Simulation summary

Calculations on an O atom (neighbours In at 2.10 Å (which has 6 O), In at 2.11 Å (6 O), Zn at 2.14 Å (5 O), In at 2.18 Å (4 O); 2.85 Å from the defect) at an O vacancy holding one H (charge 0; as H on metal; the missing O was bonded to 2 In and 1 Zn; nearest metals In at 2.1 Å, In at 2.2 Å, Zn at 2.8 Å, In at 3.5 Å and Zn at 3.7 Å) in amorphous ternary oxide containing indium and zinc in a mole ratio of 2 to 1 with LAK on r²SCAN geometries (remark: not checked against measurements; a learned potential made the glass; it may ionize in a larger cell; this form is never the stable one in HSE06) yield an isotropic ¹⁷O hyperfine coupling of -80.0 MHz, a principal ¹⁷O hyperfine value (smallest in size) of -68.0 MHz, a principal ¹⁷O hyperfine value (middle in size) of -69.0 MHz and a principal ¹⁷O hyperfine value (largest in size) of -103 MHz.
Calculations on an O atom (neighbours In at 2.11 Å (which has 5 O), Zn at 2.13 Å (5 O), In at 2.16 Å (5 O), In at 2.23 Å (6 O); 3.18 Å from the defect) at an O vacancy holding one H (charge 0; as H on metal; the missing O was bonded to 1 In, 2 Ga and 1 Zn; nearest metals Ga at 1.8 Å, In at 1.9 Å, Zn at 2.6 Å, Ga at 2.6 Å and In at 3.6 Å) in amorphous phase of In-Ga-Zn-O with 1:2:1 cation stoichiometry with HSE06 on r²SCAN geometries (remark: not checked against measurements; a learned potential made the glass; this form is never the stable one in HSE06) yield an isotropic ¹⁷O hyperfine coupling of -25.8 MHz, a principal ¹⁷O hyperfine value (smallest in size) of -15.8 MHz, a principal ¹⁷O hyperfine value (middle in size) of -16.0 MHz and a principal ¹⁷O hyperfine value (largest in size) of -45.7 MHz.